| crystal | case | theory | barium Bader net charge at a total defect charge of 0 [e] | barium Bader net charge at a total defect charge of -2 [e] |
|---|---|---|---|---|
| tetragonal ZrO2 | Ba incorporated on the Zr sublattice (Ba_Zr) | r2SCAN | 1.55 | 1.51 |